With PBE, we obtain for the (010) surface of TiNbGe4 (Amm2) (9.3 Å film) a density of states within about 0.2 eV of the Fermi level of 0.555 states/eV per atom.